Calculated properties

Crystal & Case & Theory & Remark & Result \\
\hline
amorphous In-Ga-Zn-O (In:Ga:Zn = 1:2:1) & O atom (bonded to 2 Ga and 1 Zn; 3.59 Å from the defect) at an O vacancy (charge 0; the missing O was bonded to 1 In, 1 Ga and 1 Zn; nearest metals Ga at 1.7 Å, In at 1.8 Å, Zn at 1.9 Å, Ga at 3.7 Å and In at 4.0 Å) & r²SCAN & such values missed their lab check; a learned potential made the glass & quadrupole coupling C_Q of ¹⁷O 4.96 MHz; field-gradient asymmetry η 0.89 \\
amorphous Ga-Zn-O with Ga:Zn = 5:1 & O atom (bonded to 3 Ga; 3.64 Å from the defect) at an O vacancy (charge 0; the missing O was bonded to 3 Ga; nearest metals Ga at 1.6 Å, Ga at 1.7 Å, Ga at 2.3 Å, Ga at 3.2 Å and Ga at 3.3 Å) & r²SCAN & such values missed their lab check; a learned potential made the glass; includes a lasting rearrangement of the glass & quadrupole coupling C_Q of ¹⁷O 5.25 MHz; field-gradient asymmetry η 0.38 \\
amorphous In-Ga oxide (In:Ga = 1:2) & O atom (bonded to 1 In and 2 Ga; 3.66 Å from the defect) at interstitial H (charge +1; as a hydroxyl; nearest metals Ga at 2.3 Å, In at 2.6 Å, In at 2.6 Å, Ga at 2.7 Å and Ga at 2.7 Å) & LAK on r2SCAN geometries & such values missed their lab check; a learned potential made the glass & quadrupole coupling C_Q of ¹⁷O 4.55 MHz \\
amorphous In-Ga-Zn-O (In:Ga:Zn = 1:4:1) & O atom (bonded to 3 Ga; 2.42 Å from the defect) at interstitial H (charge -1; as a hydroxyl; nearest metals Ga at 2.4 Å, In at 2.4 Å, Ga at 2.5 Å, Zn at 2.6 Å and Ga at 2.7 Å) & r²SCAN & such values missed their lab check; a learned potential made the glass; metals trap two of the electrons, and in HSE06 such forms are almost never as stable as charge +1 & quadrupole coupling C_Q of ¹⁷O 5.13 MHz; field-gradient asymmetry η 0.24 \\
amorphous In-Ga oxide (In:Ga = 2:1) & O atom (bonded to 2 In and 1 Ga at 1.84 to 2.13 Å), defect-free, quenched sample 3 & LAK on r2SCAN geometries & such values missed their lab check; a learned potential made the glass & quadrupole coupling C_Q of ¹⁷O 2.82 MHz \\
amorphous Ga-Zn-O with Ga:Zn = 2:1 & O atom (bonded to 2 Ga; 3.48 Å from the defect) at interstitial H (charge -1; as a hydroxyl; nearest metals Ga at 2.5 Å, Ga at 2.5 Å, Ga at 2.6 Å, Ga at 3.0 Å and Ga at 3.1 Å) & LAK on r2SCAN geometries & such values missed their lab check; a learned potential made the glass; metals trap two of the electrons; includes a lasting rearrangement of the glass & quadrupole coupling C_Q of ¹⁷O -5.12 MHz \\
amorphous In-Ga-Zn-O (In:Ga:Zn = 2:3:1) & O atom (bonded to 1 In and 2 Ga; 2.35 Å from the defect) at interstitial H (charge -1; as H on metal; nearest metals Ga at 1.6 Å, Ga at 2.3 Å, Ga at 2.5 Å, Ga at 2.7 Å and Ga at 3.0 Å) & LAK on r2SCAN geometries & such values missed their lab check; a learned potential made the glass; usually not the lowest form at this charge & quadrupole coupling C_Q of ¹⁷O 6.08 MHz \\
amorphous In-Zn-O with In:Zn = 1:2 & O atom (bonded to 1 In and 3 Zn; 4.00 Å from the defect) at interstitial H (charge -1; as a hydroxyl; nearest metals In at 2.4 Å, Zn at 2.5 Å, Zn at 2.5 Å, In at 2.6 Å and Zn at 3.4 Å) & HSE06 on r2SCAN geometries & such values missed their lab check; a learned potential made the glass; it may ionize in a larger cell; metals trap two of the electrons, and in HSE06 such forms are almost never as stable as charge +1 & quadrupole coupling C_Q of ¹⁷O 2.73 MHz \\